Calculated properties

formula; symmetry; system; method; remark; result
silicon-rich hydrogenated amorphous silicon nitride (SiN:H) with 13% H (modelled as Si52N56H16); -; reaction Si-H + NH3 → Si-NH2 + H2 of one molecule with one Si-H bond, at one 1.49 Å bond picked as typical, with the attacked Si bonded to 1 H, 2 N and 1 Si, and the leaving H to 1 Si; rev-vdW-DF2 on r²SCAN+rVV10 geometries; "the same calculation in r2SCAN+rVV10 missed its lab check on reaction energies; the glass is a bond-switching model"; energy change on reaction (starting from the free gas and the empty glass, by-product lost to the gas phase, negative if energetically favoured) -0.49 eV
monoclinic ZrO2(-111) hydroxylated to 4.5 bridged OH groups/nm²; -; "C atom (bonded to H, 2 C and Hf; C-C 1.46 Å, C-Hf 2.42 Å) of intact adsorbed HfCp2Cl2, at a coverage of 0.75/nm²"; PBEsol ΔSCF on r²SCAN+rVV10 geometries; "not checked against measurements; partly dissociated, with a bond stretched by over 18%; at best metastable, as a reacted form is lower; a bond of the surface opens"; core-level C 1s binding-energy shift (relative to C bonded to H, 2 C and Hf in gaseous HfCp2Cl2) -2.36 eV
thermal ALD of Ir on Ir(211) from Ir(C2H4)2(acac), then O2; -; doses: 10 Pa for 2 s then 100 Pa for 10 s, with 5 s purges, acac: acetylacetonate; a mean-field microkinetic model on r²SCAN+rVV10//rev-vdW-DF2 (worse than guessing on published processes); "this model missed its lab check; every site acts as a step edge in the model; the model has no sink for the precursor's carbon, so any that stays limits growth; crowding rests on a rough rule; self-limited growth, with solid C favoured"; net growth per cycle (GPC) of Ir at 200 °C 2.8 atoms/nm²
ZnSe; -; H–vacancy defect pair (H_i–v_Zn), charge -1, C3v symmetry, atom: the defect's H, with 1 Se as neighbours; r2SCAN meta-GGA; -; "Einstein frequency along the stiffest axis (all other atoms fixed) 2251 cm⁻¹; second-highest vibrational wavenumber from the single-atom partial Hessian (all other atoms frozen) 480 cm⁻¹; Einstein-oscillator wavenumber ν̃_E for one atom vibrating along its axis of smallest force constant in an otherwise rigid lattice 479 cm⁻¹"
a-InGaZnO (In:Ga:Zn = 2:1:1); -; "Ga atom (bonded to 4 O; to 5 O without the defect; 2.21 Å from the defect) at an O vacancy (charge +2; the missing O was bonded to 1 In and 2 Ga; nearest metals Ga at 1.7 Å, Ga at 2.2 Å, In at 2.3 Å, Zn at 3.1 Å and In at 3.3 Å)"; LAK on r²SCAN geometries; "such values missed their lab check; a learned potential made the glass; includes a lasting rearrangement of the glass; the sign means little, as η is near 1"; ⁷¹Ga quadrupole coupling constant (C_Q) -13.7 MHz
F on O's site in amorphous InGaZnO4 of low density (4.75 g/cm³); -; mean over sites, Fermi level at the conduction band minimum, against ½F2 and ½O2; HSE06 (relaxed in HSE06); "a learned potential made the glass; not checked against measurements; some of its traps are shallow in r2SCAN, and may ionise in a larger cell"; formation energy in charge state -1 -0.12 eV
cubic ZnS; -; H–Cl defect pair (H_i–Cl_S), charge 0, C2v symmetry, local vibrational mode: the highest of 4, an asymmetric Zn-H-Zn stretch; r2SCAN meta-GGA; rough, as the stretch pulls hard on its neighbours; "ν_harm 1639 cm⁻¹; ω_harm (64-site cell, 1 k-point) 1639 cm⁻¹; wavenumber ν̃ in the harmonic approximation for ²H on the defect's H site 1164 cm⁻¹"
ferroelectric LiNbO3; -; substitutional Sr on the Nb site (SrNb); DD-RSH-CAM; -; "minimum Sr–O interatomic distance in charge state +3 2.39 Å; distance of the Sr atom from the lattice site, charge +3 0.15 Å; minimum Sr–O interatomic distance in charge state +1 2.31 Å; distance of the Sr atom from the lattice site, charge +1 0.24 Å; minimum Sr–O interatomic distance in charge state -1 2.28 Å; distance of the Sr atom from the lattice site, charge -1 0.23 Å"
a-InGaZnO (In:Ga:Zn = 2:1:3); -; "O atom (bonded to 2 In and 2 Zn; to 1 In and 2 Zn without the defect; 2.96 Å from the defect) at an O vacancy holding one H (charge -1; as H on metal; the missing O was bonded to 1 In and 3 Zn; nearest metals In at 1.6 Å, Zn at 2.0 Å, Zn at 2.0 Å, Zn at 2.2 Å and Zn at 3.1 Å)"; r2SCAN meta-GGA; "such values missed their lab check; a learned potential made the glass; it may ionize in a larger cell; metals trap two of the electrons, and in HSE06 such forms are almost never as stable as charge +1"; "¹⁷O quadrupole coupling C_Q (eQV_zz/h) 4.51 MHz; electric field gradient asymmetry parameter 0.66"
hydroxylated α-Al2O3(0001) with a bridging OH density of 15.3 nm⁻²; -; "band of the Al-O stretch of OH bonded to two Al and Mo (mixed with the Al-O stretch of O bonded to two Al and Mo; one mode per cell) at the reacting site after the step O-H* + O-MoF5* → (O)2MoF4* + HF (earlier: MoF6 binds at O-H and loses F as HF), supercell cross-section 1.4 nm²"; r²SCAN+rVV10; "the product may have lower forms; less sure, as it couples to atoms that were held"; weight of the assigned motion in the band 26 %
layer of atomic N on the Ru(10-10) surface; -; N areal density 4.3 atoms nm⁻²; r²SCAN+rVV10 on rescaled rev-vdW-DF2 geometries; the same calculation in rev-vdW-DF2 missed its lab check on pure metals; mean adsorption energy per adsorbed N atom with respect to gaseous NH3 minus 3/2 H2, negative = exothermic 0.22 eV
wurtzite AlN; P63mc; Ti on Al's site next to Zr on Al's site, charge -1, spin 1/2, about Cs symmetry, nucleus: Zr with 5 N at 2.09 to 2.59 Å, part of the defect and with the most spin; PBEsol on HSE06 geometries; "not checked against measurements; the ground state is unsure"; ⁹¹Zr quadrupole coupling constant CQ 36.9 MHz
the gas-phase ligand exchange SiHCl3 + Ga(CH3)3 → SiCl3CH3 + GaH(CH3)2; -; -; PW6B95-D3(BJ)//ωB97X-D3(BJ); not checked against measurements; enthalpy of reaction at 298 K -29.6 kJ mol⁻¹
monoclinic HfO2; No. 14; Sn–Mg defect pair (SnHf–MgHf), charge -2, atom: Mg with 7 O at 2.01 to 2.51 Å, part of the defect; r2SCAN meta-GGA; -; Mg Bader charge q (ground state) 1.71 e
dissociation of adsorbed CH3C(CH3)NCCH3 into adsorbed CH3C(CH3)N and CH3C on the Al-terminated NiAl(100) surface; -; -; rev-vdW-DF2; not checked against measurements; reaction energy for separately adsorbed reactants and products -0.93 eV
a-InGaZnO (In:Ga:Zn = 3:2:1); -; O atom (of those within 4 Å) whose 1s level changes most at an O vacancy (charge +2); HSE06 ΔSCF on r²SCAN geometries; "not checked against measurements; a learned potential made the glass; without the cell's charged background, about 0.2 eV higher per unit of positive charge; some sites aren't minima in HSE06; some sites include a lasting rearrangement of the glass"; "average O 1s BE shift for the 4 sites with 3 In and 1 Ga nearest neighbors (vs. the O mean in the defect-free film) 0.41 eV; average O 1s binding energy shift of the 3 O atoms coordinated by 4 In, with respect to the O average in the defect-free film 0.12 eV; average O 1s BE shift for the 3 sites with 1 In and 2 Ga nearest neighbors (vs. the O mean in the defect-free film) 0.79 eV; O 1s core-level shift (CLS) averaged over the 5 sites with 1 In, 1 Ga and 1 Zn as bonded neighbours, referenced to the mean O binding energy in the defect-free film 0.31 eV; O 1s core-level shift (CLS) averaged over the 3 sites with 1 In, 1 Ga and 2 Zn as bonded neighbours, referenced to the mean O binding energy in the defect-free film 0.61 eV"